Calculations on grain boundary diffusion of Cd along the Σ5 (310)[001] symmetric tilt grain boundary in fcc Cu with RPBE (remark: the same calculation in r2SCAN missed its lab check; may depend on the cell's width) yield a Cd_Cu–V_Cu pair migration barrier along [001] of 1.22 eV and a diffusion barrier of the Cd interstitial or interstitialcy along [001] of 1.23 eV.